Simulation summary

- monoclinic ZrO2 [P21/c], S on O's site, charge +3, spin 1/2, on the O site with 3 Zr at a mean 2.09 Å, about C1 symmetry, nucleus: Zr with 6 O at 2.03 to 2.30 Å and 1 S at 2.98 Å, 2.98 Å from the atom with the most spin: r2SCAN on HSE06 geometries (remark: this charge is never the stable one; the isotropic part lacks core polarization; in a test radical the isotropic part was over 25% off the all-electron value) ⁹¹Zr anisotropic hyperfine coupling constant b (A∥ = a + 2b) -3.67 MHz